Calculated properties

We ran SCAN+rVV10 on Sn substituting for In (next to 4 P) in In5Ga3P6Sb2 (Fmm2) (1 in 10) (remark: doubtful: it includes the strain energy of another functional's geometry) and found that its ΔE_sub is 1.20 eV.

We ran PBEsol on Pb incorporated on the Sn sublattice (Pb_Sn) in YRh2Sn (No. 123) (sublattice concentration 1/8) and found that its ΔE_sub is 0.87 eV.